Calculated properties

crystal  symmetry  system  method  remark  result
MgY<sub>2</sub>Au(110) surface  P4/mmm, tetragonal  12.9 Å thick  r²SCAN  -  density of states N(E) averaged over approximately E<sub>F</sub> ± 0.2 eV 0.891 states/eV per atom
Hf<sub>4</sub>SbAsP<sub>2</sub>(11-20) surface  P-6m2, hexagonal  9.3 Å thick  v2-sregTM  -  density of states N(E) averaged over approximately E<sub>F</sub> ± 0.2 eV 0.425 states/eV per atom
Nb<sub>8</sub>Ru(101) surface  I4/mmm, tetragonal  9.2 Å thick  r2SCAN+SOC  -  density of states N(E) averaged over approximately E<sub>F</sub> ± 0.2 eV 0.968 states/eV per atom
YPd3Au4  Immm  (100) surface, 7.9 Å film  GGA-PBEsol  -  density of states N(E) averaged over approximately E<sub>F</sub> ± 0.2 eV 0.375 states/eV per atom
CaPd4Ga2Al  R-3m  (10-10) surface, 3.7 Å film  r2SCAN+D3(BJ)  doubtful  density of states N(E) averaged over approximately E<sub>F</sub> ± 0.2 eV 0.357 states/eV per atom
Hf<sub>2</sub>Ta<sub>2</sub>NbC<sub>5</sub>(001) surface  I4/mmm, tetragonal  11.2 Å thick  optB88-vdW  -  density of states N(E) averaged over approximately E<sub>F</sub> ± 0.2 eV 0.319 states/eV per atom
Au4Ag3  Immm  -  LDA  -  density of states N(E) averaged over approximately E<sub>F</sub> ± 0.2 eV 0.239 states/eV per atom
GaAl<sub>2</sub>C  P6<sub>3</sub>/mmc, hexagonal  -  GGA-PBEsol  -  density of states N(E) averaged over approximately E<sub>F</sub> ± 0.2 eV 0.213 states/eV per atom
CrIr<sub>5</sub>(110) surface  Amm2, orthorhombic  3.4 Å thick  r²SCAN  -  density of states N(E) averaged over approximately E<sub>F</sub> ± 0.2 eV 1.066 states/eV per atom; spin polarization ratio near the Fermi energy 7.49 %; largest local magnetic moment (spin contribution) 3.103 Bohr magnetons
CuZnAs(110) surface  F-43m, cubic  6.1 Å thick  r²SCAN  -  density of states N(E) averaged over approximately E<sub>F</sub> ± 0.2 eV 0.191 states/eV per atom
Sc<sub>6</sub>ZnAl<sub>5</sub>(010) surface  Cmmm, orthorhombic  21.2 Å thick  r2SCAN+D3(BJ)  -  density of states N(E) averaged over approximately E<sub>F</sub> ± 0.2 eV 0.451 states/eV per atom
HfRuSi(100) surface  Pnma, orthorhombic  15.9 Å thick  r2SCAN+D3(BJ)-ATM  -  density of states N(E) averaged over approximately E<sub>F</sub> ± 0.2 eV 0.517 states/eV per atom
GeSi5C2  P3m1  (11-20) surface, 5.0 Å film  WC  -  density of states N(E) averaged over approximately E<sub>F</sub> ± 0.2 eV 0.569 states/eV per atom
Sc<sub>2</sub>GaSn<sub>3</sub>(101) surface  I4<sub>1</sub>/amd, tetragonal  8.2 Å thick  optPBE-vdW  -  density of states N(E) averaged over approximately E<sub>F</sub> ± 0.2 eV 0.658 states/eV per atom
YPdBC  P4/nmm  (100) surface, 7.4 Å film  HSE06  -  density of states N(E) averaged over approximately E<sub>F</sub> ± 0.2 eV 0.208 states/eV per atom
BaCoAuP(100) surface  P4/nmm, tetragonal  5.7 Å thick  BEEF-vdW  doubtful: the average over energy may be far from the value at the Fermi level itself, and can even change the other way  density of states N(E) averaged over approximately E<sub>F</sub> ± 0.2 eV 0.592 states/eV per atom
YScMn<sub>2</sub>CSi<sub>2</sub>(010) surface  Cm, monoclinic  7.4 Å thick  GGA-PBEsol  -  density of states N(E) averaged over approximately E<sub>F</sub> ± 0.2 eV 0.651 states/eV per atom; spin polarization ratio near the Fermi energy 10.80 %; largest local magnetic moment (spin contribution) 2.035 Bohr magnetons
Y<sub>4</sub>Zn<sub>3</sub>Sn(10-10) surface  R-3m, rhombohedral  5.8 Å thick  r²SCAN  -  density of states N(E) averaged over approximately E<sub>F</sub> ± 0.2 eV 0.909 states/eV per atom
RuBiAs(010) surface  P2<sub>1</sub>/c, monoclinic  9.7 Å thick  LDA  -  density of states N(E) averaged over approximately E<sub>F</sub> ± 0.2 eV 0.490 states/eV per atom
NbNi<sub>2</sub>Al(110) surface  P4/mmm, tetragonal  13.7 Å thick  HSE06  -  density of states N(E) averaged over approximately E<sub>F</sub> ± 0.2 eV 0.415 states/eV per atom
PdPtGe  I-4m2  (100) surface, 6.0 Å film  GGA-PBEsol  -  density of states N(E) averaged over approximately E<sub>F</sub> ± 0.2 eV 0.313 states/eV per atom
CaZnAl  Imm2  (100) surface, 4.5 Å film  GGA-PBEsol  doubtful  density of states N(E) averaged over approximately E<sub>F</sub> ± 0.2 eV 0.653 states/eV per atom
Zr<sub>3</sub>C<sub>2</sub>  R-3m, rhombohedral  -  LDA  -  density of states N(E) averaged over approximately E<sub>F</sub> ± 0.2 eV 0.432 states/eV per atom
LaAgSb2  P4/nmm  (100) surface, 6.6 Å film  r²SCAN  doubtful  density of states N(E) averaged over approximately E<sub>F</sub> ± 0.2 eV 0.546 states/eV per atom
TiMoAlC(11-20) surface  P6<sub>3</sub>mc, hexagonal  7.5 Å thick  r2SCAN+SOC  -  density of states N(E) averaged over approximately E<sub>F</sub> ± 0.2 eV 0.536 states/eV per atom
Zr<sub>3</sub>Ti<sub>2</sub>Ag(110) surface  P4/mmm, tetragonal  10.8 Å thick  HSE06  -  density of states N(E) averaged over approximately E<sub>F</sub> ± 0.2 eV 0.955 states/eV per atom
Mg4PdZn2  -  (0001) film, about 7 Å thick (on the ordered crystal's own axes), with Li for the outermost Mg  LDA  -  density of states N(E) averaged over approximately E<sub>F</sub> ± 0.2 eV 0.500 states/eV per atom
Hf<sub>2</sub>CrIn(110) surface  P4/mmm, tetragonal  4.6 Å thick  GGA-PBEsol  doubtful  density of states N(E) averaged over approximately E<sub>F</sub> ± 0.2 eV 1.003 states/eV per atom
Fe<sub>4</sub>CoSi  -  (101) slab, film thickness ~11 Å, plane indexed on the ordered lattice, Mn replacing the outermost Fe atoms  HSE06  -  density of states N(E) averaged over approximately E<sub>F</sub> ± 0.2 eV 0.206 states/eV per atom; spin polarization ratio near the Fermi energy 0.98 %; largest local magnetic moment (spin contribution) 4.102 Bohr magnetons
Sc<sub>2</sub>Pt<sub>2</sub>Ga  -  (100) slab, film thickness ~8 Å, plane indexed on the ordered lattice, Sn replacing the outermost Ga atoms  r²SCAN  -  density of states N(E) averaged over approximately E<sub>F</sub> ± 0.2 eV 0.534 states/eV per atom
Pt<sub>8</sub>PdAl<sub>2</sub>(100) surface  C2/m, monoclinic  13.3 Å thick  WC  -  density of states N(E) averaged over approximately E<sub>F</sub> ± 0.2 eV 0.771 states/eV per atom
La2CoNiO6  R-3  -  GGA-PBEsol  -  density of states N(E) averaged over approximately E<sub>F</sub> ± 0.2 eV 0.638 states/eV per atom; largest local magnetic moment (spin contribution) 0.923 Bohr magnetons